| crystal | symmetry | system | functional | remark | E_vac − E_CBM [eV] |
|---|---|---|---|---|---|
| (0001)-oriented AuPt2Te3 surface | P-3m1, No. 164 | 5.1 Å film | r2SCAN meta-GGA | - | 5.1 |
| (100)-oriented Tl2Na3Br5 surface | C2/m, No. 12 | 12.6 Å film | GGA-PBEsol | - | 2.9 |
| Cs2AuMnBr6 | I4/mmm | (100) surface, 7.7 Å film | HISS | - | 5.5 |
| ScTeI | P3m1, No. 156 | 2D sheet, 4 layers | r2SCAN+rVV10 | doubtful | 3.6 |
| (10-10)-oriented MgBa2F6 surface | P-3m1, No. 164 | 5.0 Å film | HSE12+SOC | - | 0.5 |
| (100)-oriented IrCs2ClBr5 surface | I4mm, No. 107 | 3.7 Å film | r2SCAN+D3(BJ)-ATM | - | 5.8 |
| CuAuRb2Te2 | - | (100)-oriented film, about 8 Å thick (on the ordered crystal's own axes), with K for the outermost Rb | GGA-PBEsol | - | 2.5 |
| (010)-oriented SrHN surface | Pnma, No. 62 | 7.8 Å film | HSE12 | - | 1.3 |
| ScInS3 | - | sheet | SCAN | - | 4.5 |
| (010)-oriented AlIn3N2As2 surface | Cm, No. 8 | 3.6 Å film | r2SCAN meta-GGA | - | 3.7 |
| AsP5 | - | 2D sheet | LAK | doubtful | 4.0 |
| Mo2Nb2S3Se5 | Cm, No. 8 | 2D sheet, 1 layer | HSE06+D3(BJ) | doubtful | 5.6 |